Simulation summary

## near-interface oxygen vacancy in a-Y2O3/a-SiO2, interface 1, depth 2.7 Å into a-Y2O3, 4 yttrium neighbors
DFT-HSE06 results
remark: one site in one model; this method missed its lab check
isotropic HFCC (89Y) of the atom with the largest spin population, charge state +1: -64.0 MHz